compound  system  functional  remark  E_slab+ads − E_slab − E_ads,free [eV]
Si(nPr)(OMe)3 adsorbed on bare Ru(0001)  coverage 0.63 per nm², intact  r2SCAN+rVV10  this method missed its lab check  -1.93